* aluminum nitride, Pt_Al defect, charge -1, spin 1, about Cs symmetry, nucleus: N with 4 Al at 1.90 to 1.91 Å, 3.05 Å from the atom with the most spin: DD-PBE0 on HSE06 geometries (remark: the sign means little, as η is near 1) quadrupole coupling eQVzz/h of ¹⁴N -0.13 MHz